Computed values

Compound	Symmetry	Functional	Remark	Formation energy from the elements [eV per atom]
V2InC	P63/mmc	DFT (PBEsol)	-	-0.44
PdNi₂Si₆	I4/mmm	MS2	doubtful: it includes the strain energy of another functional's geometry	-0.13